A neutral Sc vacancy defect (site 1 of 2) in LaYSc2O6 (space group R3, #146) (30-atom cell, from the pure elements) was studied in revPBE (remark: doubtful: it includes the strain energy of another functional's geometry), where its defect formation energy equals 9.83 eV.

A neutral Sc vacancy defect in rock salt ScN (32-atom cell, Sc-rich) was studied in PET-OMAD-S (machine-learned potential), where its defect formation energy equals 9.75 eV.